Crystal	Symmetry	Theory	Calculated absorption onset relative to the band gap [eV]	Optical absorption edge at 10 μm⁻¹ (direct transitions only) [eV]	α_dir(589 nm) [per μm]	Ideal solar cell efficiency for a 0.5 μm thick absorber with direct absorption only [%]
La2GeAt2	P-3m1	r2SCAN+rVV10 shifted to the HSE06 gap	0.12	0.81	19	18.9